First-principles data

r²SCAN gives rhombohedral SrZrP2 (space group R3m) a strontium electric field gradient (Vzz) of -7.04 ×10²¹ V/m², an EFG asymmetry parameter η at the Sr site of 0.00, a magnitude of CQ(Sr) of 51.9 MHz, a frequency of the uppermost Sr NQR line of 8.65 MHz, a zirconium electric field gradient (Vzz) of -2.47 ×10²¹ V/m² and an EFG asymmetry parameter η at the Zr site of 0.00.